Computed values

[optB86b-vdW on r2SCAN geometries] cubic CHf (space group Fm-3m), Y solute, rich limits set by the pure elements or spontaneous vacancies, ignoring other compounds (remark: the same calculation in r2SCAN missed its lab check; this route is in doubt): equilibrium activation energy Q for diffusion via Hf vacancies in the Hf-rich limit, measured from its lowest-energy site = 12.67 eV, equilibrium activation energy Q for diffusion via Hf vacancies in the C-rich limit, measured from its lowest-energy site = 11.26 eV
[PBEsol on r2SCAN geometries] HfN (space group Fm-3m), dissolved Ga, rich limits set by the pure elements or spontaneous vacancies, ignoring other compounds (remark: the same calculation in r2SCAN missed its lab check): equilibrium activation energy Q for diffusion via Hf vacancies in the Hf-rich limit, measured from its lowest-energy site = 5.92 eV, equilibrium activation energy Q for diffusion via N vacancies in the Hf-rich limit, measured from its lowest-energy site = 3.31 eV, equilibrium activation energy Q for diffusion via Hf vacancies in the N-rich limit, measured from its lowest-energy site = 3.49 eV, equilibrium activation energy Q for diffusion via N vacancies in the N-rich limit, measured from its lowest-energy site = 8.47 eV
[RPBE on r2SCAN geometries] hexagonal B2Hf (space group P6/mmm), Ag solute, rich limits set by the pure elements or spontaneous vacancies, ignoring other compounds (remark: the same calculation in r2SCAN missed its lab check; may not be converged with the cell's size; this route is in doubt): equilibrium activation energy Q for diffusion via Hf vacancies in the Hf-rich limit, measured from its lowest-energy site = 10.55 eV, equilibrium activation energy Q for diffusion via Hf vacancies in the B-rich limit, measured from its lowest-energy site = 6.30 eV